First-principles data

PBEsol predicts that rock-salt CaO with 2 Ba for Ca in 16 formula units (one quasi-random cell, stress-free, space group Fmmm, pseudocubic axes a ≤ b ≤ c) (remark: not checked against measurements) has a unit cell parameter a of 4.870 angstrom, a unit-cell dimension b of 4.870 angstrom, a cell length c of 4.873 angstrom, a V$_{cell}$/Z of 28.90 Å^3 and a maximum deviation from 90° of the angles between lattice vectors of 0.3 °.

PBEsol gives Mg/Sn co-substituted wurtzite GaN with cation-site fractions of 12.5% Mg and 12.5% Sn (stress-free, one quasi-random Ga36Mg6Sn6N48 cell) (remark: not checked against measurements) an a lattice parameter of 3.247 angstrom and a c-axis length of 5.256 angstrom.

r2SCAN gives zinc blende Al0.75Sc0.25N with Ca on 4.17% of the cation sites and Si on 4.17% of the cation sites (stress-free, one quasi-random Al32Sc12Si2Ca2N48 cell) (remark: not checked against measurements) an a lattice parameter of 4.522 angstrom.

LDA predicts that zinc blende AlN with Li on 12.5% of the cation sites and Si on 25% of the cation sites (stress-free, one quasi-random Al30Si12Li6N48 cell) (remark: not checked against measurements) has an a lattice parameter of 4.299 angstrom.

RPBE gives PtAl2 in Fm-3m (fluorite-type structure, under a constant hydrostatic pressure of 8 GPa) a unit-cell parameter a of 5.865 angstrom. In experiments on PtAl2 (fluorite, Fm-3m) at ambient pressure, a = 5.91 Å (298 K).

HSE06 predicts that ZnO (wurtzite), Sc content 8.33% of cation sites, compensating cation vacancies 4.17% of cation sites (stress-free, one quasi-random Zn42Sc4O48 cell) has an a lattice parameter of 3.283 angstrom and a c-axis length of 5.184 angstrom.

LDA predicts that layered hexagonal phase of ZnO with silicon on 2.08% of the cation sites and a compensating cation-vacancy concentration of 2.08% of those sites, constrained to stay flat (stress-free, one quasi-random Zn46SiO48 cell) (remark: not checked against measurements) has an a lattice parameter of 3.368 angstrom and a c-axis length of 4.407 angstrom.

LDA predicts that polar orthorhombic (Pca21) Hf0.5Zr0.5O2 with Al on 6.25% of the cation sites and P on 6.25% of the cation sites (stress-free, one quasi-random Hf14Zr14Al2P2O64 cell) (remark: not checked against measurements) has an a lattice parameter of 5.200 angstrom, a cell length b of 4.962 angstrom and a c-axis length of 5.025 angstrom.

r2SCAN predicts that rock salt ZnO with Se on 8.33% of the anion sites (stress-free, Zn48O44Se4 cell) (remark: not checked against measurements) has an a lattice parameter of 4.431 angstrom.

r2SCAN+rVV10 predicts that HfO$_{2}$ in the polar orthorhombic Pca2_1 structure with S substituted on 6.25% of the anion sites (stress-free, Hf32O60S4 cell) (remark: not checked against measurements) has an a lattice parameter of 5.286 angstrom, a cell length b of 5.101 angstrom and a c-axis length of 5.064 angstrom.

LDA predicts that (Si, C)-codoped rock-salt AlN with 4.17% of the cations replaced by Si and 4.17% of the anions by C (stress-free, one quasi-random Al46Si2C2N46 cell) (remark: not checked against measurements) has an a lattice parameter of 4.013 angstrom.

LDA gives polar orthorhombic (Pca21) ZrO$_{2}$ with La on 12.5% of the cation sites and W on 6.25% of the cation sites (stress-free, one quasi-random Zr26La4W2O64 cell) (remark: not checked against measurements) an a lattice parameter of 5.277 angstrom, a cell length b of 5.090 angstrom and a c-axis length of 5.107 angstrom.

LDA gives NaCl-type CaO with 8 Be substituted for Ca per 16 formula units (one quasi-random cell, stress-free, space group P1, pseudocubic axes a ≤ b ≤ c) (remark: not checked against measurements; the rock-salt cell is probably only metastable; the rock-salt cell is partly reconstructed) a unit cell parameter a of 4.394 angstrom, a unit-cell dimension b of 4.449 angstrom, a cell length c of 4.651 angstrom, a V$_{cell}$/Z of 22.70 Å^3 and a maximum deviation from 90° of the angles between lattice vectors of 2.7 °.

r2SCAN+rVV10 gives GaN, layered hexagonal, buckling suppressed by constraint, cation-site dopants Be (4.17%) and Ti (4.17%) (stress-free, one quasi-random Ga44Be2Ti2N48 cell) (remark: not checked against measurements) an a lattice parameter of 3.285 angstrom and a c-axis length of 4.711 angstrom.

r2SCAN+rVV10 gives zinc blende GaN with P on 2.08% of the anion sites (stress-free, Ga48PN47 cell) (remark: not checked against measurements) an a lattice parameter of 4.509 angstrom.

RPBE predicts that gallium nitride in #216 has a unit-cell parameter a of 4.586 angstrom. Experimentally, GaN (F-43m) has a = 4.52 Å (β).

r2SCAN+rVV10 predicts that AlN, layered hexagonal, buckling suppressed by constraint, cation-site dopants Mg (16.7%) and Zr (16.7%) (clamped to the wurtzite phase's (0001) plane at 0% biaxial strain, one quasi-random Al32Mg8Zr8N48 cell) (remark: not checked against measurements) has an a lattice parameter of 3.243 angstrom and a c-axis length of 4.542 angstrom.

PBEsol predicts that AlN, layered hexagonal, buckling suppressed by constraint, cation-site dopants Zn (8.33%) and Zr (8.33%) (clamped to the wurtzite phase's (0001) plane at +1% biaxial strain, one quasi-random Al40Zn4Zr4N48 cell) (remark: not checked against measurements) has an a lattice parameter of 3.203 angstrom and a c-axis length of 4.479 angstrom.

r2SCAN predicts that GaN, layered hexagonal, buckling suppressed by constraint, cation-site dopants Mg (8.33%) and Ti (8.33%) (clamped to the wurtzite phase's (0001) plane at +2% biaxial strain, one quasi-random Ga40Mg4Ti4N48 cell) (remark: not checked against measurements) has an a lattice parameter of 3.275 angstrom and a c-axis length of 4.782 angstrom.

LDA predicts that zinc-blende-type GaN alloyed with Zn and Sn at cation fractions of 4.17% and 4.17%, respectively (stress-free, one quasi-random Ga44Zn2Sn2N48 cell) (remark: not checked against measurements) has an a lattice parameter of 4.479 angstrom.

r2SCAN gives layered hexagonal phase of AlN with zirconium on 6.25% of the cation sites and a compensating cation-vacancy concentration of 2.08% of those sites, constrained to stay flat (clamped to the wurtzite phase's (0001) plane at +1% biaxial strain, one quasi-random Al44Zr3N48 cell) (remark: not checked against measurements) an a lattice parameter of 3.184 angstrom and a c-axis length of 4.398 angstrom.

PBEsol gives (Sc_Mg)_1(N_O)_1 in rock-salt MgO, 16-f.u. cell (lowest arrangement found, stress-free, space group I4mm, pseudocubic axes a ≤ b ≤ c) (remark: not checked against measurements) a unit cell parameter a of 4.238 angstrom, a unit-cell dimension b of 4.238 angstrom, a cell length c of 4.241 angstrom and a V$_{cell}$/Z of 19.04 Å^3.

LDA gives perovskite SrZrO3 with 1 Mg for Zr and 1 W for Zr in 8 formula units (lowest arrangement found, stress-free, space group P-1, pseudocubic axes a ≤ b ≤ c) (remark: not checked against measurements) a unit cell parameter a of 4.021 angstrom, a unit-cell dimension b of 4.026 angstrom, a cell length c of 4.029 angstrom, a V$_{cell}$/Z of 65.22 Å^3, an avg. ∠M–X–M (X = anion linking MX₆ octahedra) of 156.1 ° and a maximum deviation from 90° of the angles between lattice vectors of 0.4 °.

r2SCAN+rVV10 predicts that rock salt GaN with Li on 12.5% of the cation sites and Si on 25% of the cation sites (stress-free, one quasi-random Ga30Si12Li6N48 cell) (remark: not checked against measurements) has an a lattice parameter of 4.151 angstrom.

LDA gives AlN, layered hexagonal, buckling suppressed by constraint, cation-site dopants Be (12.5%) and Ti (12.5%) (stress-free, one quasi-random Al36Be6Ti6N48 cell) (remark: not checked against measurements) an a lattice parameter of 3.255 angstrom and a c-axis length of 4.140 angstrom.

r2SCAN+rVV10 predicts that layered hexagonal Al$_{0.75}$Sc$_{0.25}$N (held flat) where O fills 6.25% of the anion sites and compensating vacancies fill 2.08% of the cation sites (clamped to the wurtzite phase's (0001) plane at 0% biaxial strain, one quasi-random Al35Sc12N45O3 cell) (remark: not checked against measurements) has an a lattice parameter of 3.221 angstrom and a c-axis length of 4.463 angstrom.

r2SCAN predicts that h-BN-like GaN with 16.7% In substitution on the cation sublattice, layers constrained to be planar (clamped to the wurtzite phase's (0001) plane at +2% biaxial strain, one quasi-random Ga40In8N48 cell) (remark: not checked against measurements) has an a lattice parameter of 3.309 angstrom and a c-axis length of 5.000 angstrom.

r2SCAN predicts that intermetallic CoSn in #191 (CoSn-type structure) has a unit-cell parameter a of 5.246 angstrom and a unit cell dimension c of 4.181 angstrom. When CoSn (P6/mmm) is measured, a = 5.279, c = 4.259 Å (B35 (PtTl type), X-ray diffraction).

r2SCAN+rVV10 gives perovskite SrTiO3 with 1 In for Ti and 1 Nb for Ti in 8 formula units (lowest arrangement found, stress-free, space group P1, pseudocubic axes a ≤ b ≤ c) (remark: not checked against measurements) a unit cell parameter a of 3.941 angstrom, a unit-cell dimension b of 3.942 angstrom, a cell length c of 3.942 angstrom, a V$_{cell}$/Z of 61.23 Å^3, an avg. ∠M–X–M (X = anion linking MX₆ octahedra) of 167.1 ° and a maximum deviation from 90° of the angles between lattice vectors of 0.2 °.

LDA predicts that oxygen-deficient layered hexagonal Zn$_{0.67}$Mg$_{0.33}$O (no buckling allowed) with Li at a cation fraction of 4.17% compensated by vacancies at 2.08% of the oxygen positions (stress-free, one quasi-random Zn30Mg16Li2O47 cell) (remark: not checked against measurements) has an a lattice parameter of 3.413 angstrom and a c-axis length of 4.273 angstrom.

PBEsol gives zinc blende ZnO doped with Zr on 4.17% of cation sites, charge-compensated by cation vacancies on 4.17% of cation sites (stress-free, one quasi-random Zn44Zr2O48 cell) (remark: not checked against measurements) an a lattice parameter of 4.544 angstrom.

HSE06 predicts that wurtzite Zn0.67Mg0.33O with Ga on 8.33% of the cation sites and compensating vacancies on 4.17% of the cation sites (stress-free, one quasi-random Zn26Mg16Ga4O48 cell) (remark: not checked against measurements) has an a lattice parameter of 3.257 angstrom and a c-axis length of 5.132 angstrom.